Relaxed structures from a DFT study of HCOO adsorbed on Mo(321) precovered with 1.8 acac per nm²

They can include metastable forms and reference structures, such as a clean host or a free molecule. Learned potentials proposed many of the starting structures, and made any amorphous part.

A slab (C16H22Mo99O8), relaxed in rev-vdW-DF2 with the first 45 atoms held:
145
Lattice="13.6343 0 0 -5.9991 12.2436 0 0 0 27.5" pbc="T T F"
Mo 0 0 6
Mo 2.363 1.36 6
Mo 4.727 2.721 6
Mo 7.09 4.081 6
Mo 9.453 5.442 6
Mo -1.818 6.802 6
Mo 0.545 8.162 6
Mo 2.909 9.523 6
Mo 5.272 10.883 6
Mo 9.271 0.291 6.841
Mo 11.635 1.652 6.841
Mo 0.364 3.012 6.841
Mo 2.727 4.373 6.841
Mo 5.09 5.733 6.841
Mo 7.453 7.093 6.841
Mo -3.818 8.454 6.841
Mo -1.454 9.814 6.841
Mo 0.909 11.175 6.841
Mo 4.908 0.583 7.683
Mo 7.272 1.943 7.683
Mo 9.635 3.304 7.683
Mo -1.636 4.664 7.683
Mo 0.727 6.025 7.683
Mo 3.09 7.385 7.683
Mo 5.454 8.745 7.683
Mo 7.817 10.106 7.683
Mo -3.454 11.466 7.683
Mo 0.545 0.875 8.525
Mo 2.909 2.235 8.525
Mo 5.272 3.595 8.525
Mo 7.635 4.956 8.525
Mo 9.998 6.316 8.525
Mo -1.272 7.677 8.525
Mo 1.091 9.037 8.525
Mo 3.454 10.397 8.525
Mo 5.817 11.758 8.525
Mo 9.817 1.166 9.366
Mo 12.18 2.526 9.366
Mo 0.909 3.887 9.366
Mo 3.272 5.247 9.366
Mo 5.636 6.608 9.366
Mo 7.999 7.968 9.366
Mo -3.272 9.328 9.366
Mo -0.909 10.689 9.366
Mo 1.454 12.049 9.366
Mo 3.082 0.116 10.209
Mo 5.445 1.467 10.215
Mo 7.816 2.831 10.216
Mo 10.189 4.194 10.213
Mo -1.092 5.551 10.221
Mo 1.268 6.925 10.225
Mo 3.638 8.277 10.23
Mo 5.996 9.643 10.217
Mo -5.273 10.991 10.216
Mo 12.383 0.428 11.043
Mo 1.109 1.771 11.025
Mo 5.824 4.488 11.024
Mo -0.717 8.559 11.031
Mo 3.469 3.142 11.067
Mo 8.192 5.865 11.097
Mo -3.071 7.213 11.052
Mo 1.647 9.939 11.083
Mo 4.02 11.31 11.074
Mo 7.969 0.691 11.86
Mo 10.363 2.05 11.888
Mo -0.908 3.424 11.912
Mo 1.464 4.791 11.925
Mo 3.833 6.136 11.879
Mo 6.184 7.521 11.923
Mo 8.549 8.835 11.868
Mo -2.722 10.213 11.915
Mo -0.378 11.561 11.874
Mo 8.386 3.639 12.707
Mo -4.719 11.846 12.734
Mo 3.67 0.986 12.787
Mo 6.024 2.327 12.752
Mo 10.708 5.085 12.792
Mo -0.523 6.431 12.755
Mo 1.861 7.782 12.802
Mo 4.193 9.137 12.778
Mo 6.578 10.577 12.752
Mo 1.629 2.585 13.536
Mo 3.996 3.971 13.466
Mo 6.305 5.269 13.528
Mo 8.676 6.718 13.541
Mo -0.196 9.408 13.546
Mo 2.172 10.822 13.459
Mo 4.463 12.197 13.465
Mo 12.885 1.361 13.577
Mo -2.585 8.127 13.58
Mo 6.792 8.532 14.224
Mo 6.2 0.103 14.34
Mo -0.442 4.384 14.275
Mo 2.083 5.568 14.283
Mo 4.373 6.939 14.318
Mo -4.573 9.741 14.329
Mo -2.226 11.217 14.28
Mo 8.507 1.578 14.371
Mo 10.901 2.991 14.366
O 7.507 5.833 15.215
C 0.568 1.977 15.603
C -1.319 8.792 15.61
C 1.567 3.06 15.737
C 6.238 6.092 15.681
C -0.899 2.087 15.834
O 1.102 4.394 15.776
O 5.853 7.416 15.825
C -2.791 8.926 15.816
C -0.307 9.855 15.756
O -0.791 11.179 15.849
H 0.968 1.018 15.949
O 9.414 2.737 15.871
O -1.404 3.404 15.94
O -3.323 10.245 15.903
O 7.213 1.147 15.957
H -0.948 7.825 15.965
H 3.1 1.789 16.545
H 3.545 3.516 16.497
H 5.974 5.469 16.548
H 1.276 8.585 16.502
H 1.663 10.319 16.533
H 12.545 0.129 16.719
C 2.719 2.81 16.683
C 0.856 9.584 16.686
H 9.705 5.162 16.813
H -2.971 7.009 16.777
H 11.095 1.138 16.907
C 12.194 1.154 16.902
C -3.356 8.03 16.899
H 9.178 7.993 16.858
C 8.989 3.201 17.028
C 7.043 1.646 17.164
H 4.978 1.138 17.361
C 9.736 4.363 17.574
C 7.873 2.651 17.662
H 2.382 2.932 17.73
H 10.798 4.116 17.727
H 0.523 9.643 17.74
H 12.547 1.476 17.9
H -3.054 8.408 17.893
C 5.904 1.097 17.953
H 6.07 0.031 18.177
H 9.291 4.73 18.507
H 7.621 3.054 18.642
H 5.769 1.649 18.891

A slab (C16H22Mo99O8), relaxed in rev-vdW-DF2 with the first 45 atoms held:
145
Lattice="13.6343 0 0 -5.9991 12.2436 0 0 0 27.5" pbc="T T F"
Mo 0 0 6
Mo 2.363 1.36 6
Mo 4.727 2.721 6
Mo 7.09 4.081 6
Mo 9.453 5.442 6
Mo -1.818 6.802 6
Mo 0.545 8.162 6
Mo 2.909 9.523 6
Mo 5.272 10.883 6
Mo 9.271 0.291 6.841
Mo 11.635 1.652 6.841
Mo 0.364 3.012 6.841
Mo 2.727 4.373 6.841
Mo 5.09 5.733 6.841
Mo 7.453 7.093 6.841
Mo -3.818 8.454 6.841
Mo -1.454 9.814 6.841
Mo 0.909 11.175 6.841
Mo 4.908 0.583 7.683
Mo 7.272 1.943 7.683
Mo 9.635 3.304 7.683
Mo -1.636 4.664 7.683
Mo 0.727 6.025 7.683
Mo 3.09 7.385 7.683
Mo 5.454 8.745 7.683
Mo 7.817 10.106 7.683
Mo -3.454 11.466 7.683
Mo 0.545 0.875 8.525
Mo 2.909 2.235 8.525
Mo 5.272 3.595 8.525
Mo 7.635 4.956 8.525
Mo 9.998 6.316 8.525
Mo -1.272 7.677 8.525
Mo 1.091 9.037 8.525
Mo 3.454 10.397 8.525
Mo 5.817 11.758 8.525
Mo 9.817 1.166 9.366
Mo 12.18 2.526 9.366
Mo 0.909 3.887 9.366
Mo 3.272 5.247 9.366
Mo 5.636 6.608 9.366
Mo 7.999 7.968 9.366
Mo -3.272 9.328 9.366
Mo -0.909 10.689 9.366
Mo 1.454 12.049 9.366
Mo 3.084 0.12 10.219
Mo 5.455 1.477 10.222
Mo 7.823 2.83 10.222
Mo 10.18 4.186 10.222
Mo -1.104 5.565 10.216
Mo 1.268 6.922 10.217
Mo 3.629 8.279 10.223
Mo 6 9.627 10.222
Mo -5.277 10.999 10.208
Mo 12.382 0.401 11.026
Mo 8.212 5.851 11.042
Mo -3.079 7.2 11.028
Mo 4.022 11.3 11.045
Mo 1.108 1.78 11.061
Mo 3.475 3.153 11.064
Mo 5.841 4.505 11.07
Mo -0.713 8.585 11.083
Mo 1.662 9.95 11.081
Mo 1.448 4.781 11.825
Mo 7.992 0.689 11.898
Mo 10.366 2.048 11.913
Mo -0.9 3.423 11.915
Mo 3.795 6.158 11.918
Mo 6.173 7.473 11.856
Mo 8.549 8.851 11.912
Mo -2.741 10.209 11.875
Mo -0.393 11.586 11.87
Mo 6.544 10.474 12.737
Mo 3.672 0.97 12.768
Mo 6.02 2.319 12.762
Mo 8.368 3.704 12.786
Mo 10.75 5.057 12.753
Mo -0.52 6.419 12.781
Mo 1.831 7.759 12.786
Mo 4.213 9.152 12.777
Mo -4.687 11.871 12.79
Mo 1.657 2.639 13.45
Mo 12.921 1.214 13.529
Mo 3.94 4.008 13.472
Mo 6.287 5.365 13.457
Mo -2.561 8.048 13.538
Mo -0.196 9.467 13.461
Mo 2.109 10.818 13.459
Mo 8.709 6.753 13.566
Mo 4.532 12.221 13.575
Mo 10.839 2.997 14.276
Mo -0.269 4.191 14.262
Mo 1.939 5.622 14.33
Mo 4.455 7.074 14.336
Mo 6.715 8.312 14.323
Mo -4.587 9.849 14.279
Mo 6.144 0.219 14.386
Mo 8.545 1.618 14.367
Mo -2.158 10.985 14.352
C 11.89 0.594 15.611
C 9.961 7.413 15.595
C -0.759 1.688 15.729
C 10.424 0.675 15.824
O -1.235 3.022 15.758
C 8.484 7.535 15.807
C -2.667 8.479 15.754
O 7.097 1.316 15.903
O 9.901 1.988 15.934
H 10.337 6.445 15.947
O 7.949 8.857 15.884
O -3.153 9.801 15.852
H 6.309 11.882 15.945
O -1.137 12.01 15.974
O 2.014 6.03 16.389
O 3.959 7.165 16.394
H 0.807 0.447 16.519
H 1.217 2.183 16.473
H -1.073 7.208 16.481
H -0.696 8.945 16.524
C 0.406 1.46 16.664
C -1.498 8.204 16.675
H 4.261 10.952 16.697
H 8.297 5.622 16.772
H 7.414 3.713 16.939
H 6.835 6.637 16.9
C 7.936 6.65 16.909
H 2.786 11.928 16.863
C 3.884 11.969 16.879
C 2.93 6.697 16.963
C 6.706 1.737 17.088
C 4.73 0.216 17.204
H -3.347 12.022 17.425
C 5.597 1.178 17.725
H 0.078 1.573 17.715
C 7.471 2.876 17.659
H -1.825 8.251 17.732
H 8.539 2.629 17.759
H 10.21 0.049 17.885
H 8.275 7.018 17.895
H 2.818 6.88 18.047
C -2.41 11.914 17.992
H -2.282 10.833 18.159
H 7.06 3.198 18.623
H 5.372 1.548 18.725
H 3.495 0.181 18.958

A slab (C16H22Mo99O8), relaxed in rev-vdW-DF2 with the first 45 atoms held:
145
Lattice="13.6343 0 0 -5.9991 12.2436 0 0 0 27.5" pbc="T T F"
Mo 0 0 6
Mo 2.363 1.36 6
Mo 4.727 2.721 6
Mo 7.09 4.081 6
Mo 9.453 5.442 6
Mo -1.818 6.802 6
Mo 0.545 8.162 6
Mo 2.909 9.523 6
Mo 5.272 10.883 6
Mo 9.271 0.291 6.841
Mo 11.635 1.652 6.841
Mo 0.364 3.012 6.841
Mo 2.727 4.373 6.841
Mo 5.09 5.733 6.841
Mo 7.453 7.093 6.841
Mo -3.818 8.454 6.841
Mo -1.454 9.814 6.841
Mo 0.909 11.175 6.841
Mo 4.908 0.583 7.683
Mo 7.272 1.943 7.683
Mo 9.635 3.304 7.683
Mo -1.636 4.664 7.683
Mo 0.727 6.025 7.683
Mo 3.09 7.385 7.683
Mo 5.454 8.745 7.683
Mo 7.817 10.106 7.683
Mo -3.454 11.466 7.683
Mo 0.545 0.875 8.525
Mo 2.909 2.235 8.525
Mo 5.272 3.595 8.525
Mo 7.635 4.956 8.525
Mo 9.998 6.316 8.525
Mo -1.272 7.677 8.525
Mo 1.091 9.037 8.525
Mo 3.454 10.397 8.525
Mo 5.817 11.758 8.525
Mo 9.817 1.166 9.366
Mo 12.18 2.526 9.366
Mo 0.909 3.887 9.366
Mo 3.272 5.247 9.366
Mo 5.636 6.608 9.366
Mo 7.999 7.968 9.366
Mo -3.272 9.328 9.366
Mo -0.909 10.689 9.366
Mo 1.454 12.049 9.366
Mo 3.09 0.129 10.225
Mo 5.441 1.476 10.212
Mo 7.827 2.831 10.207
Mo 10.179 4.192 10.212
Mo -1.09 5.563 10.219
Mo 1.269 6.913 10.22
Mo 3.628 8.274 10.219
Mo 6.001 9.622 10.22
Mo -5.273 11.006 10.212
Mo 12.374 0.395 11.025
Mo 8.219 5.854 11.043
Mo -3.072 7.206 11.023
Mo 4.024 11.29 11.035
Mo 1.112 1.789 11.089
Mo 3.478 3.159 11.096
Mo 5.84 4.509 11.063
Mo -0.708 8.601 11.085
Mo 1.665 9.941 11.07
Mo 8.016 0.671 11.849
Mo 10.369 2.049 11.91
Mo -0.929 3.407 11.873
Mo 1.452 4.776 11.902
Mo 3.812 6.165 11.913
Mo 6.19 7.479 11.853
Mo 8.548 8.844 11.909
Mo -2.741 10.227 11.903
Mo -0.357 11.618 11.912
Mo 6.108 2.352 12.72
Mo 6.535 10.469 12.74
Mo 3.653 0.955 12.843
Mo 8.392 3.723 12.759
Mo 10.782 5.063 12.76
Mo -0.528 6.411 12.777
Mo 1.812 7.756 12.774
Mo 4.204 9.159 12.778
Mo -4.754 11.884 12.769
Mo 1.544 2.706 13.522
Mo 4.036 3.951 13.524
Mo 6.295 5.347 13.454
Mo -2.538 8.03 13.538
Mo -0.172 9.461 13.472
Mo 2.135 10.798 13.46
Mo 12.894 1.241 13.555
Mo 8.733 6.764 13.579
Mo 4.522 12.196 13.561
Mo -2.258 10.963 14.234
Mo 6.224 0.366 14.318
Mo 8.517 1.52 14.323
Mo 10.854 3.04 14.271
Mo 4.429 7.014 14.265
Mo 6.708 8.302 14.333
Mo -4.632 9.846 14.27
Mo -0.321 4.188 14.38
Mo 1.964 5.672 14.371
O 3.295 2.26 14.681
C 3.767 0.981 15.204
C 11.762 0.585 15.593
C -3.627 7.476 15.6
C -2.662 8.595 15.746
C 10.288 0.699 15.8
O 4.981 1.004 15.789
C 12.762 1.657 15.771
C 8.522 7.534 15.803
O -3.181 9.902 15.848
H 2.958 0.62 15.871
O 9.762 2.02 15.887
O -1.35 2.985 15.851
O 3.136 6.586 15.902
O 7.944 8.838 15.902
H 6.145 11.861 15.939
O 0.705 5.266 15.982
H 10.421 6.537 15.984
H -0.992 7.413 16.433
H -0.735 9.168 16.546
H 0.669 0.375 16.576
H 1.079 2.114 16.598
C 0.264 1.385 16.732
H 8.375 5.576 16.708
C -1.482 8.366 16.667
H 4.037 10.996 16.691
H 6.901 6.554 16.852
C 8 6.597 16.875
C 3.729 12.035 16.879
H 2.628 12.068 16.887
C 2.873 6.862 17.162
C 0.722 5.58 17.26
H 3.972 8.682 17.265
H -1.375 5.277 17.574
H -1.814 8.357 17.723
H -0.098 1.456 17.776
C 1.741 6.364 17.81
H 4.86 7.269 17.847
C 3.865 7.745 17.84
H 10.097 0.103 17.873
H 8.322 6.942 17.875
C -0.417 5.066 18.077
H -0.36 3.97 18.168
H 1.636 6.62 18.864
H 3.571 7.978 18.869
H -0.422 5.512 19.078

A slab (C16H22Mo99O8), relaxed in rev-vdW-DF2 with the first 45 atoms held:
145
Lattice="13.6343 0 0 -5.9991 12.2436 0 0 0 27.5" pbc="T T F"
Mo 0 0 6
Mo 2.363 1.36 6
Mo 4.727 2.721 6
Mo 7.09 4.081 6
Mo 9.453 5.442 6
Mo -1.818 6.802 6
Mo 0.545 8.162 6
Mo 2.909 9.523 6
Mo 5.272 10.883 6
Mo 9.271 0.291 6.841
Mo 11.635 1.652 6.841
Mo 0.364 3.012 6.841
Mo 2.727 4.373 6.841
Mo 5.09 5.733 6.841
Mo 7.453 7.093 6.841
Mo -3.818 8.454 6.841
Mo -1.454 9.814 6.841
Mo 0.909 11.175 6.841
Mo 4.908 0.583 7.683
Mo 7.272 1.943 7.683
Mo 9.635 3.304 7.683
Mo -1.636 4.664 7.683
Mo 0.727 6.025 7.683
Mo 3.09 7.385 7.683
Mo 5.454 8.745 7.683
Mo 7.817 10.106 7.683
Mo -3.454 11.466 7.683
Mo 0.545 0.875 8.525
Mo 2.909 2.235 8.525
Mo 5.272 3.595 8.525
Mo 7.635 4.956 8.525
Mo 9.998 6.316 8.525
Mo -1.272 7.677 8.525
Mo 1.091 9.037 8.525
Mo 3.454 10.397 8.525
Mo 5.817 11.758 8.525
Mo 9.817 1.166 9.366
Mo 12.18 2.526 9.366
Mo 0.909 3.887 9.366
Mo 3.272 5.247 9.366
Mo 5.636 6.608 9.366
Mo 7.999 7.968 9.366
Mo -3.272 9.328 9.366
Mo -0.909 10.689 9.366
Mo 1.454 12.049 9.366
Mo 3.09 0.122 10.213
Mo 5.448 1.476 10.222
Mo 7.819 2.826 10.218
Mo 10.177 4.204 10.21
Mo -1.102 5.556 10.225
Mo 1.272 6.916 10.222
Mo 3.639 8.267 10.233
Mo 5.993 9.629 10.21
Mo -5.273 11.001 10.205
Mo 12.368 0.404 11.019
Mo 5.828 4.492 11.03
Mo -3.076 7.222 11.05
Mo -0.714 8.566 11.034
Mo 4.022 11.29 11.041
Mo 1.106 1.792 11.075
Mo 3.473 3.149 11.067
Mo 8.2 5.859 11.096
Mo 1.658 9.931 11.077
Mo 8.002 0.673 11.854
Mo 10.373 2.059 11.915
Mo -0.935 3.418 11.877
Mo 1.434 4.784 11.876
Mo 3.814 6.13 11.914
Mo 6.188 7.506 11.915
Mo 8.557 8.845 11.85
Mo -2.725 10.226 11.912
Mo -0.363 11.584 11.919
Mo 8.371 3.647 12.719
Mo -0.513 6.407 12.746
Mo 6.586 10.533 12.722
Mo 3.656 1.004 12.774
Mo 6.042 2.329 12.762
Mo 10.745 5.115 12.792
Mo 1.844 7.754 12.801
Mo 4.206 9.149 12.793
Mo -4.738 11.877 12.762
Mo 12.897 1.261 13.539
Mo 1.61 2.681 13.461
Mo 3.938 4.001 13.454
Mo 6.302 5.29 13.533
Mo 8.682 6.73 13.544
Mo -0.182 9.375 13.545
Mo 2.171 10.796 13.454
Mo -2.587 8.152 13.576
Mo 4.532 12.21 13.571
Mo 6.809 8.497 14.212
Mo 6.239 0.125 14.266
Mo 8.551 1.5 14.329
Mo 10.86 3.078 14.273
Mo -0.34 4.21 14.343
Mo -4.547 9.742 14.344
Mo -2.277 11.21 14.254
Mo 1.993 5.685 14.418
Mo 4.405 6.957 14.373
O 7.525 5.814 15.207
C 11.786 0.625 15.58
C -1.324 8.801 15.618
C 12.795 1.694 15.742
C 6.285 6.121 15.702
C -0.309 9.867 15.74
C 10.314 0.756 15.818
O -1.33 3.016 15.837
C -2.797 8.929 15.825
O -0.754 11.206 15.764
O 9.782 2.076 15.882
O 5.964 7.454 15.861
O -3.319 10.246 15.934
H 6.163 11.902 15.935
O 0.655 5.267 15.963
O 3.069 6.57 16
H -0.946 7.844 15.996
H 0.742 0.424 16.497
H 1.127 2.16 16.528
H 1.225 8.593 16.541
H 1.671 10.313 16.471
H 6.001 5.494 16.56
C 0.32 1.423 16.675
H -3.114 6.955 16.653
C 0.847 9.614 16.673
H 4.056 11.082 16.776
C -3.383 7.999 16.872
H 9.153 8.064 16.88
C 3.788 12.135 16.946
H 2.692 12.211 17.013
C 0.618 5.547 17.252
C 2.805 6.767 17.277
H -1.506 5.433 17.445
H 3.872 8.598 17.49
H -0.017 1.481 17.729
H 0.527 9.743 17.726
H 10.215 0.221 17.91
C 1.652 6.25 17.874
H -3.009 8.271 17.877
H -0.661 4.011 18.03
C -0.603 5.109 17.988
C 3.758 7.639 18.025
H 4.764 7.196 18.065
H 1.519 6.468 18.933
H -0.62 5.518 19.005
H 3.402 7.829 19.044
